Calculated properties

[DFT (r2SCAN)] NbCrCo (space group Imma, no. 74), P = 6 GPa (remark: without LO-TO splitting): maximum zone-center phonon frequency (no LO-TO splitting) = 345 1/cm
[SCAN+rVV10] SbAsSSe2 (space group C2/m, no. 12): formation energy = -0.19 eV atom⁻¹
[DD-RSH-CAM+SOC] NaLi2BiI6 (space group R3, no. 146), +3% biaxial strain parallel to (0001), zero out-of-plane strain: calculated minimum direct energy gap = 2.972 eV
[hybrid DFT (HSE06)] oP10-chromium tetraboride: calculated Eg = 0.00 eV
[hybrid DFT (HSE06)] BeSiAs2 (space group Pna21): volume per atom = 18.9 Å³ per atom
[DFT (PBEsol)] TiSi5C6 (space group P3m1, no. 156): lowest zone-center optical phonon frequency (negative if imaginary) = 87.84 1/cm
[DFT (r2SCAN)] YAgTe2 (space group P-421m) (remark: doubtful): average ε∞ = 9.552, directionally averaged long-wavelength refractive index = 3.091
[vdW-DF-cx] Sr2Cu3Ge (space group R-3m, no. 166), lattice parameters set to Sr2Pd3Ge values: electronic density of states near the Fermi level (within about 0.2 eV) = 0.418 states/eV per atom
[hybrid DFT (HSE06)] Na2H2I3Br (space group Fmm2, no. 42): calculated minimum direct energy gap = 3.990 eV
[PET-OMAD-S (machine-learned potential)] ScB3N4 (space group P-43m, no. 215): bulk modulus B = 266 GPa
[DFT (r2SCAN)] Zn5S2Se2Te (space group R3m, no. 160): lattice constant a = 3.992 Å, lattice constant c = 49.00 Å, theoretical density = 4.983 g/cm³, average nearest-neighbor distance ⟨dNN⟩ = 2.403 Å, smallest first-neighbour distance of zinc = 2.317 Å, largest Zn–ligand distance in the first coordination shell = 2.634 Å
[HISS] BeSnGe2P4 (space group I-4, no. 82): volume per atom = 20.2 Å³ per atom
[HSEsol] InGa4AlSb6 (space group P3m1, no. 156), -1.5% axial strain in the [11-20] direction: calculated minimum direct energy gap = 0.347 eV
[r2SCAN+rVV10] Ti3CoPt2Ge3 (space group R32): electronic density of states near the Fermi level (within about 0.4 eV) = 0.575 states/eV per atom
[rVV10] CoI3 (space group R-3, no. 148), P = 3 GPa: lowest zone-center optical phonon frequency (negative if imaginary) = 66.20 1/cm
[DFT (r2SCAN)] ordered GaSb0.75As0.25 (space group R3m, no. 160): theoretical density = 5.463 g/cm³, average nearest-neighbor distance ⟨dNN⟩ = 2.577 Å, lattice constant a = 4.261 Å, lattice constant c = 41.72 Å, mean Sb-site bond distance (CN = 4) = 2.632 Å
[hybrid DFT (HSE06)] CoMo3 (space group Immm): isotropic aggregate VP = 6.370 km s⁻¹, aggregate shear-wave velocity VS = 3.395 km s⁻¹, Debye temperature ΘD from the average sound velocity = 461.4 K
[DFT (PBEsol)] Sc2GaAlN4 (space group P4/mmm, no. 123): Debye temperature ΘD from the average sound velocity = 861.9 K
[r2SCAN+rVV10] CuInSn (space group Ima2, no. 46): formation energy = 0.03 eV atom⁻¹
[SCAN] Ga3AlNAs3 (space group Amm2): electronic density of states near the Fermi level (within about 0.2 eV) = 0.089 states/eV per atom
[WC] zinc-blende SiGe (space group F-43m), at 3 GPa: volume per atom = 20.7 Å³ per atom
[TASK] tungsten monohydride (WH) (space group P63/mmc, no. 194), (0001) in-plane biaxial strain of -3%: electronic density of states near the Fermi level (within about 0.2 eV) = 0.338 states/eV per atom, average Fermi velocity = 5.316 10⁵ m/s
[rev-vdW-DF2] Sn3GeS2Se6 (space group Pm, no. 6): ΔE_mix vs. Pmn21 Sn2SSe3 and Pmn21 Ge2SSe3 = 10.22 meV atom⁻¹
[PET-OMAD-S (machine-learned potential)] BaVBiO6 (space group P312): lowest zone-center optical phonon frequency (negative if imaginary) = -41.73 1/cm